| Compound | Symmetry | Case | Functional | Ionization potential [eV] |
|---|---|---|---|---|
| C18H12F4MnN2O6 | P-1 | (10-1) surface, ending in H (out of CH) over HO2F (out of CH2O2F), F (out of CNF), C and 2 C, from the bulk band edges | r²SCAN+rVV10 | 5.2 |
| Y4Zr3O12 | No. 2 | (01-1)-oriented surface, O termination above O, O, O and O, from the bulk band edges | HSE06 | 7.2 |
| LiAsO3 | No. 15 | (100)-oriented surface, half a plane of Li termination above O, from the bulk band edges | r2SCAN | 6.5 |
| AgB3O5 | No. 33 | (100)-oriented surface, O termination above O and B, from the bulk band edges | HSE06 | 9.0 |
| BaAg2S2 | No. 164 | (0001)-oriented surface, Ag termination above S, from the bulk band edges | r2SCAN | 5.2 |
| SrGa2S4 | No. 70 | (001)-oriented surface, half a plane of Sr termination above S, from the bulk band edges | r2SCAN | 4.6 |
| K2MoO4 | C2/m | (100) surface, ending in K over O, 2 O, K and MoO, from the bulk band edges | r2SCAN | 5.1 |
| SrGe2O5 | No. 15 | (011)-oriented surface, O termination above O, O and SrO, from the bulk band edges | r2SCAN | 6.4 |
| Cu2In2Te3S | No. 5 | (110)-oriented surface, Cu termination above Te, from the bulk band edges | HSE06 | 5.4 |
| RbW3Cl9 | No. 147 | (10-10)-oriented surface, 2 Cl termination above Cl, from the bulk band edges | HSE06 | 5.8 |
| AgCu2TaS4 | No. 111 | (001)-oriented surface, half a plane of Ag termination above 2 S, from the bulk band edges | r2SCAN | 4.3 |
| SrCaYRuO6 | No. 7 | (011)-oriented surface, half a plane of Y termination above CaO, from the bulk band edges | HSE06 | 4.2 |